We ran rev-vdW-DF2 on the reaction HBr* → Br* + H* on Si-terminated C54-TiSi2(111) precovered with 18.4 Si per nm² (1.36 nm² surface supercell) (remark: this method missed its lab check on clean surfaces' barriers; the surface itself rearranges; the layer rearranges into a lower form than its reference; the layer is metastable; a lower path, on which other bonds change too, may exist) and found that its transition-state level on the energy profile, with the gas-phase reactant as zero is -0.51 eV.